Calculated properties

We ran r2SCAN meta-GGA on orthorhombic As1 Ga1 Mo1 (Fdd2) and found that its magnetic moment per atom is 0.00 μ_B/atom.
When monoclinic S5 Sb2 Zn2 (Pc) is calculated with r2SCAN+rVV10, the heat of formation is -0.56 eV atom⁻¹.
We ran r2SCAN+rVV10 on triclinic Mo1 Nb2 Te4 (P1) and found that its ρ is 7.01 g cm⁻³, its E_hull (compound itself excluded from the hull) is 64 meV per atom, its cohesive energy (E_coh) is 4.63 eV atom⁻¹ and its DOS(E_F) is 0.38 per eV per atom.
We ran r2SCAN meta-GGA on triclinic Nb1 O8 Ta2 (P-1) and found that its V/N is 13.3 Å³ per atom.
When cubic B1 Ru2 V1 (Fm-3m) is calculated with r2SCAN meta-GGA, the magnetic moment per atom is 0.00 μ_B/atom.
When tetragonal cobalt orthogermanate (I-42d) is calculated with r2SCAN meta-GGA, the magnetic moment per atom is 0.00 μ_B/atom.
We ran r2SCAN meta-GGA on monoclinic Hf1 Mo3 O6 (P2/m) and found that its ρ is 7.59 g cm⁻³, its E_hull (compound itself excluded from the hull) is 104 meV per atom, its cohesive energy (E_coh) is 6.33 eV atom⁻¹ and its DOS(E_F) is 0.11 per eV per atom.
We ran r2SCAN meta-GGA on monoclinic Al1 As3 Mn3 (Cm) (remark: the magnetic order is undecided) and found that its magnetic moment per atom is 0.71 μ_B/atom.